Computed values

A Zn atom (bonded to 4 O at 1.91 to 2.06 Å) in amorphous phase of InGaZnO4 (270 K/ps quench) (undefected host, quenched structure no. 3) was studied in r²SCAN (remark: such values missed their lab check; a learned potential made the glass), where its ⁶⁷Zn quadrupolar coupling constant C_Q equals -18.9 MHz and its electric-field-gradient (EFG) asymmetry η equals 0.65.